1. Au(111)/rock salt-structured KCl(110) interface: r2SCAN+rVV10 (remark: this method failed a lab check: a work of adhesion's change between two substrates) work of separation 0.41 J/m², work of adhesion (at most twice the metal's surface energy) 0.41 J/m², contact angle 132 degrees
2. Pt_Pd at the Pd(001)/GaAs(001) interface, areal density 1.56 × 10¹⁴ cm⁻²: DFT (r2SCAN) (remark: an idealized interface; this method failed its lab check on Si and Ge) energy relative to the main interface site (in place of Pd, in the first atomic layer of Pd) 0.00 eV, energy relative to the main interface site (in place of Pd, in the second atomic layer of Pd) 0.00 eV, energy relative to the main interface site (in place of Pd, in the interior of Pd) -0.02 eV
3. CaBi2 on Si(111): DFT (r2SCAN) interface energy 0.33 J/m²
4. Bi₂MgO₆(100) (P4₂/mnm) covered by MoSi₂(001) (I4/mmm): r2SCAN+rVV10 with HSE06 band edges (remark: this method failed a lab check: a barrier's change between two metals on one substrate) electron barrier -0.60 eV, hole barrier 1.66 eV
5. La₂Si₂O₇(011) (P2₁/c)/Ba₄Sb₂O(001) (I4/mmm): r2SCAN+rVV10 work of separation 1.41 J/m², shortest distance across 2.61 Å, interface dipole -3.01 eV
6. ZnCN₂(110) (I-42d)/AlInP₂(100) (P-4m2) [zincblende (110)]: r2SCAN+rVV10 with HSE06 band edges valence offset (film less substrate) -1.30 eV, conduction offset (film less substrate) 1.43 eV
7. Tl(0001)/Al-terminated 211 MAX-structured Nb₂AlC(0001) interface: r2SCAN+rVV10 work of separation 1.43 J/m², work of adhesion (at most twice the metal's surface energy) 0.94 J/m², contact angle 0 degrees, spacing 2.56 Å
8. 1L-α-In₂Se₃ (octahedral In down)/CuZn(110): r2SCAN+rVV10 (remark: the sheet didn't stay whole) unrelaxed work of separation 1.441 J/m², spacing 2.204 Å, work function of the contact 4.876 eV, change of vacuum level on adding the sheet -0.838 eV
9. Ta₂Ni(110) (I4/mcm)/TeO₂(101) (P4₁2₁2): r2SCAN+rVV10 shortest distance across 1.98 Å, interface dipole 0.19 eV
10. Bi₂Te₃(0001) (R-3m)/Na₂Se(111) (Fm-3m): r2SCAN+rVV10 work of separation 0.25 J/m², shortest distance across 3.15 Å, interface dipole 0.47 eV
11. largely disordered HfOs on amorphous Al2O3: DFT (r2SCAN) (remark: a learned potential made the glass; this method failed its lab check) effective work function 3.928 eV
12. β-In₀.₅Al₀.₅GaO₃/β-Ga₁.₇₅In₀.₂₅O₃ heterojunction, coherently strained to (010)-oriented β-Ga₂O₃: a dielectric-dependent hybrid + SOC electron barrier from the first layer into the second -0.102 eV, calculated first layer's gap 4.691 eV, calculated second layer's gap 4.846 eV
13. Ir₂Si on Si(001), with C segregation: DFT (r2SCAN) interface energy 0.29 J/m²
14. Ge₂ON₂(110) (Cmc2₁)/InN(10-10) (P6₃mc): r2SCAN+rVV10 work of separation 1.71 J/m², shortest distance across 1.85 Å, interface dipole 0.42 eV
15. Rh(111) (Fm-3m)/AlAs(111)A (F-43m): r2SCAN+rVV10 shortest distance across 2.37 Å, interface dipole 0.05 eV
16. a-Zn₀.₈Si₀.₂O₀.₈₇N₀.₂₂ deposited on GaN: dielectric-dependent PBE0 (remark: a learned potential made the glass) calculated insulator gap 3.537 eV